Calculated properties

We ran ωB97M-V/SMD//B3LYP-D4 on the aqueous cleavage of the Si-Cl bond of Si(OSiH3)2(OH)-Cl (a cluster model of SiO2 with leftover Cl) by OH⁻ (3 further explicit waters, etchant at 1 mol/L, direct path with no adduct) (remark: this method missed its lab check) and found that its electronic energy of the reactant complex relative to the separated reactants is -99.5 kJ/mol, its electronic energy of the transition state relative to the separated reactants (Si-O forms, Si-Cl breaks and 3 H transfers) is -63.9 kJ/mol and its electronic energy of the product complex relative to the separated reactants is -196.3 kJ/mol.

We ran PBEsol on an adsorbed Au5 cluster on the basal plane of monolayer 1T-HfS<sub>2</sub> (most stable configuration found, no reaction with the surface) (remark: the same calculation in r2SCAN+rVV10 missed its lab check) and found that its energy per atom relative to the bulk metal is 1.21 eV, its binding energy per atom against free atoms (positive if bound) is 2.52 eV and its energy to split into adsorbed clusters of 3 and 2 atoms is 1.55 eV.

When an O atom (bonded to 2 Ga and 2 Zn; 2.97 Å from the defect) at an O vacancy holding two H (charge 0; as two H on metals; the missing O was bonded to 1 In, 1 Ga and 2 Zn; nearest metals Zn at 1.7 Å, Ga at 1.9 Å, Zn at 2.3 Å, In at 2.4 Å and Zn at 3.5 Å) in a-InGaZnO (In:Ga:Zn = 1:3:2) is calculated with LAK on r²SCAN geometries (remark: such values missed their lab check; a learned potential made the glass), the quadrupole coupling C_Q of ¹⁷O is -2.51 MHz.

When vacancy-compensated La-doped ZrO<sub>2</sub> (monoclinic, P21/c) with 6.25% La on cation sites and 1.56% vacancies on O sites (-2% biaxial strain relative to the polar phase's (001) plane, lowest-energy orientation for this phase, one Zr<sub>30</sub>La<sub>2</sub>O<sub>63</sub> SQS cell) is calculated with PBEsol (remark: not checked against measurements), the mean static permittivity (at fixed strain) is 20.4, the static permittivity normal to the film (at fixed strain, with its long axis along the film's normal and its twofold axis in the film's plane) is 17.6, the mean optical permittivity is 5.32, the lowest principal static permittivity (at fixed strain) is 17.4, the middle principal static permittivity (at fixed strain) is 21.4 and the highest principal static permittivity (at fixed strain) is 22.5.

We ran r²SCAN on interstitial H paired with Al substituting for Ir in iridium (Fm-3m, #225) (108-site supercell, pair separation 2.14 Å, 4 common host neighbors, H coordinated by 5 Ir) and found that its shortest H-Ir distance is 1.86 Å.

When the O–Zn complex (O<sub>P</sub>–Zn<sub>Ga</sub>) in zinc-blende gallium phosphide (F-43m, #216) (spin magnetic moments of 0 and 1 μB in charge states 0 and -1, respectively) is calculated with HISS (remark: one charge is never the lowest (negative U); one vibration describes it poorly; such values missed their lab check), the Huang Rhys factor (charge 0, from the geometry of charge -1) is 35, the effective phonon energy (charge 0, along the 0/-1 configuration coordinate) is 23 meV, the effective phonon energy (charge -1, along the 0/-1 configuration coordinate) is 17 meV and the emission width at 0 K (hole capture at charge -1) is 0.14 eV.

We ran r²SCAN on the Σ9 (114)[1-10] symmetric tilt grain boundary in CsCl-type RuAl and found that its radius of the largest interstitial hole, to the nearest nucleus is 1.96 Å.

We ran r²SCAN on an O atom (of a hydroxyl; neighbours Zn at 2.01 Å (which has 5 O), In at 2.25 Å (4 O); H at 0.981 Å; 0.98 Å from the defect) at interstitial H (charge -1; as a hydroxyl; nearest metals Zn at 2.4 Å, Zn at 2.4 Å, Zn at 2.6 Å, In at 2.9 Å and In at 3.0 Å) in a-InGaZnO (In:Ga:Zn = 2:1:2) (remark: not checked against measurements; a learned potential made the glass; it may ionize in a larger cell; metals trap two of the electrons, and in HSE06 such forms are almost never as stable as charge +1; includes a lasting rearrangement of the glass; without the cell's charged background, about 0.2 eV higher per unit of positive charge; with the core hole its sign may differ) and found that its initial-state O 1s binding-energy shift (relative to its element's mean in the defect-free film) is -0.39 eV and its initial-state O 1s binding-energy shift (relative to the same atom without the defect) is -0.06 eV.

We ran CCSD(T)//ωB97X-D3(BJ) on the gas-phase dissociative ionization e⁻ + NbO(OMe)2 → NbO(OMe) + OCH3⁺ (rearranged) + 2 e⁻ (remark: not checked against measurements; some of this molecule's thresholds have a large triples correction) and found that its thermochemical threshold energy at 0 K is 12.18 eV.

When an O atom (bonded to 2 In and 1 Zn at 1.92 to 2.07 Å) in amorphous InGaZnO<sub>4</sub> (defect-free, melt-quenched sample 8) is calculated with r²SCAN with semicore states (remark: such values missed their lab check; a learned potential made the glass), the quadrupole coupling C_Q of ¹⁷O is 5.10 MHz.

When one added water molecule (whole or as two hydroxyls) in amorphous In-Ga oxide (In:Ga = 3:1) (mean over sites beside voids, Fermi level at the conduction band minimum, against water vapour) is calculated with HSE06 (remark: a learned potential made the glass; not checked against measurements, and a related check on crystals missed; without dispersion), the formation energy (charge 0, as two hydroxyls) is -0.83 eV and the formation energy (charge 0, as a whole molecule) is -0.19 eV.

When dissociative ionization of gas-phase BOCl<sub>2</sub> by electron impact to give BCl<sub>2</sub>⁺ + O + 2e⁻ is calculated with r²SCAN-D4//ωB97X-D3(BJ) (remark: not checked against measurements), the thermochemical threshold energy at 0 K is 13.35 eV.

When Bi on Al's site in wurtzite AlN (P63mc) (neutral, 1e20 defects/cm³, 300 K, relaxation-time approximation) is calculated with HSE06 (partly with r²SCAN force constants) + T-matrix and Boltzmann transport (remark: the same calculation in r2SCAN missed its lab check), the phonon frequency (below which 50% of the heat is carried) is 7.1 THz and the phonon mean free path (below which 50% of the heat is carried) is 44 nm.

When the product complex of the gas-phase protolysis Ru(EtCp)(dmpd) + CH3OH → Ru(CH3O)(EtCp) + Hdmpd (singlet; Hdmpd: 2,4-dimethyl-1,3-pentadiene, dmpd: 2,4-dimethylpentadienyl) is calculated with ωB97X-D3(BJ), the Ru-C distance (bond that the reaction breaks) is 2.12 Å, the Ru-C Mayer bond order (bond that the reaction breaks) is 2.41, the H-O distance (bond that the reaction breaks) is 2.56 Å, the H-O Mayer bond order (bond that the reaction breaks) is 0.00, the Ru-O distance (bond that the reaction forms) is 2.05 Å and the Ru-O Mayer bond order (bond that the reaction forms) is 0.66.

We ran r²SCAN with HSE06 band edges on an As substitutional on O (As<sub>O</sub>) in t-zirconia (remark: such peaks were too low in GaN; this method missed its lab check on levels) and found that its emission peak if radiative (hole capture at charge -1) is 2.19 eV.

We ran RPBE on r²SCAN geometries on a W substitutional on Ti (W<sub>Ti</sub>) in titanium diboride (P6/mmm, #191) (remark: not checked against measurements; may not be converged with the cell's size) and found that its solution energy (against bulk W and bulk Ti) is 2.01 eV.